Computed values

sulvanite-type TaCu3Te4, temperature: 600, bands: hse06, carriers: electrons, doping: 19 by AMSET without the carriers' screening of phonons (r2SCAN's bands fitted to HSE06's, with spin-orbit coupling) → fraction of electron scattering due to polar phonons in the pure crystal at 600 K 75 %, Fröhlich scattering rate for electrons in the pristine material at 600 K 24.9 per ps, electron conductivity σ_n at 600 K (10¹⁹ electrons/cm³, AMSET) 39 S/cm, AMSET thermopower at n = 10¹⁹ cm⁻³ and T = 600 K -517 uV/K
BeAg2GeTe4 (I-4), temperature: 600, bands: hse06, carriers: electrons, doping: 19 by AMSET without the carriers' screening of phonons (r2SCAN's bands fitted to HSE06's, with spin-orbit coupling) → fraction of electron scattering due to polar phonons in the pure crystal at 600 K 83 %, Fröhlich scattering rate for electrons in the pristine material at 600 K 34.3 per ps, AMSET thermopower at n = 10¹⁹ cm⁻³ and T = 600 K -301 uV/K
BiSbTe3 (C2/m), temperature: 600, bands: hse06, carriers: electrons, doping: 19 by AMSET without the carriers' screening of phonons (r2SCAN's bands fitted to HSE06's, with spin-orbit coupling) → fraction of electron scattering due to polar phonons in the pure crystal at 600 K 90 %, Fröhlich scattering rate for electrons in the pristine material at 600 K 68.9 per ps, electron conductivity σ_n at 600 K (10¹⁹ electrons/cm³, AMSET) 180 S/cm, AMSET thermopower at n = 10¹⁹ cm⁻³ and T = 600 K -284 uV/K
ordered Tl2SiTe2.5Se0.5 (C2) by AMSET without the carriers' screening of phonons (r2SCAN's bands fitted to HSE06's, with spin-orbit coupling) → fraction of electron scattering due to polar phonons in the pure crystal at 600 K 92 %, AMSET n-type PF_best/PF_worst at 600 K and the optimal doping for the best axis 2.2, AMSET power factor at 600 K and optimal electron doping along the most favourable axis 12.1 μW/(cm K²), electron conductivity σ_n at 600 K (10¹⁹ electrons/cm³, AMSET) 30 S/cm, electron drift mobility μ computed using AMSET at a carrier density of 10¹⁹ cm⁻³ and 600 K 19 cm2/V·s
ordered RbNaSnSbBr0.5Cl0.5 (P-3m1) by AMSET without the carriers' screening of phonons (r2SCAN's bands fitted to HSE06's, with spin-orbit coupling) → fraction of electron scattering due to polar phonons in the pure crystal at 600 K 86 %, AMSET n-type PF_best/PF_worst at 600 K and the optimal doping for the best axis 58.2, AMSET power factor at 600 K and optimal electron doping along the most favourable axis 31.8 μW/(cm K²), electron conductivity σ_n at 600 K (10¹⁹ electrons/cm³, AMSET) 45 S/cm, electron drift mobility μ computed using AMSET at a carrier density of 10¹⁹ cm⁻³ and 600 K 28 cm2/V·s
PdBr2 (R-3) by AMSET without the carriers' screening of phonons (r2SCAN's bands fitted to HSE06's, with spin-orbit coupling) → fraction of electron scattering due to polar phonons in the pure crystal at 600 K 88 %, AMSET n-type PF_best/PF_worst at 600 K and the optimal doping for the best axis 1.5, AMSET power factor at 600 K and optimal electron doping along the most favourable axis 7.0 μW/(cm K²), electron conductivity σ_n at 600 K (10¹⁹ electrons/cm³, AMSET) 3 S/cm, electron drift mobility μ computed using AMSET at a carrier density of 10¹⁹ cm⁻³ and 600 K 2 cm2/V·s